Computed values

| formula | space group | method | calculated energy band gap [eV] |
|---|---|---|---|
| MoTeS | R3m | DFT-HSE06 | 0.94 |